Simulation summary

Mo₂Ge (P3̄m1) / SevenNet-l3i5 (machine-learned potential) / formation energy per atom -0.08 eV atom⁻¹
α-aluminium trifluoride / DFT-LDA (remark: doubtful: it includes the strain energy of another functional's geometry) / formation energy per atom -3.81 eV atom⁻¹ [experiment: formation enthalpy = -1510.4 kJ/mol, or -3.9136 eV/atom (hexagonal, 298 K)]
CsRbLiGaH₆ (P3m1) / RPA@r²SCAN / formation energy per atom -0.23 eV atom⁻¹
SnGe₂As₃ (Cm) / rVV10 / formation energy per atom -0.03 eV atom⁻¹